First-principles data

With derived from displacements and Berry phases for the dielectric response (r2SCAN+U), we obtain for ErVO3 (Pnma, #62) a frequency of the softest polar mode of 130 1/cm.
With derived from displacements and Berry phases for the dielectric response (r2SCAN), we obtain for Ca2VO3 (P-3m1) a frequency of the softest polar mode of 178 1/cm.
With derived from displacements and Berry phases for the dielectric response (r2SCAN+U), we obtain for CuHgMn2O6 (C2/m, #12) a frequency of the softest polar mode of 96 1/cm.
With derived from displacements and Berry phases for the dielectric response (r2SCAN+U), we obtain for SrFeSbO5 (C2/c) a frequency of the softest polar mode of 70 1/cm.
With derived from displacements and Berry phases for the dielectric response (r2SCAN+U), we obtain for Mn2VO5 (C2/c, #15) a frequency of the softest polar mode of 97 1/cm.
With derived from displacements and Berry phases for the dielectric response (r2SCAN), we obtain for RbO3 (P21/c, #14) a frequency of the softest polar mode of 55 1/cm.
Calculations on monoclinic Gd2MoO6 with derived from displacements and Berry phases for the dielectric response (r2SCAN+U) yield a frequency of the softest polar mode of 79 1/cm.
With derived from displacements and Berry phases for the dielectric response (r2SCAN+U), we obtain for Zn2Fe3CrO8 (R-3m, #166) a frequency of the softest polar mode of 177 1/cm.
Calculations on Na2LiTiF6 (P21/c) with derived from displacements and Berry phases for the dielectric response (r2SCAN+U) yield a frequency of the softest polar mode of 92 1/cm.
Calculations on gamma-Fe2WO6 with derived from displacements and Berry phases for the dielectric response (r2SCAN+U) yield a frequency of the softest polar mode of 39 1/cm.
With derived from displacements and Berry phases for the dielectric response (r2SCAN), we obtain for double perovskite Sr2LuRuO6 a frequency of the softest polar mode of 89 1/cm.
Calculations on LuWO4 (P2/c, #13) with derived from displacements and Berry phases for the dielectric response (r2SCAN+U) yield a frequency of the softest polar mode of 135 1/cm.
With derived from displacements and Berry phases for the dielectric response (r2SCAN+U+rVV10), we obtain for Fe2Mo3O12 (Pbcn) a frequency of the softest polar mode of 64 1/cm.
With derived from displacements and Berry phases for the dielectric response (r2SCAN), we obtain for GdAgTe2 (P-421m, #113) a frequency of the softest polar mode of 40 1/cm.
Calculations on SrLaMnNbO6 (P21, #4) with derived from displacements and Berry phases for the dielectric response (r2SCAN) yield a frequency of the softest polar mode of 84 1/cm.
With derived from displacements and Berry phases for the dielectric response (r2SCAN+U), we obtain for Cu2CoSiO5 (C2/m, #12) a frequency of the softest polar mode of 83 1/cm.
Calculations on Ba2CoO3 (Immm, #71) with derived from displacements and Berry phases for the dielectric response (r2SCAN+rVV10) yield a frequency of the softest polar mode of 133 1/cm.
Calculations on tetragonal spinel CuCr2O4 with derived from displacements and Berry phases for the dielectric response (r2SCAN+U) yield a frequency of the softest polar mode of 50 1/cm.
With derived from displacements and Berry phases for the dielectric response (r2SCAN+U), we obtain for Gd3CuO6 (Amm2, #38) a frequency of the softest polar mode of 104 1/cm.
Calculations on Sr2Mn(OH)6 (P21/c, #14) with derived from displacements and Berry phases for the dielectric response (r2SCAN+U) yield a frequency of the softest polar mode of 96 1/cm.
With derived from displacements and Berry phases for the dielectric response (r2SCAN+U), we obtain for Fe9Ga2O12 (P-1, #2) a frequency of the softest polar mode of 128 1/cm.